Simulation summary

r2SCAN gives the (20-1) surface of Mg2RhSi2 (space group C2/m) a surface energy of 1.04 J/m².
r2SCAN predicts that the (31-3) surface of ScGa3N4 (space group Cm) has a surface energy of 1.64 J/m².
r2SCAN+rVV10 gives the Mg3Pd4Sb (01-15) surface (space group R-3m) a surface energy of 1.34 J/m².
r2SCAN+rVV10 gives the CaBe2Ge2-type Pd2Sb2Sr (103) surface a surface energy of 0.90 J/m².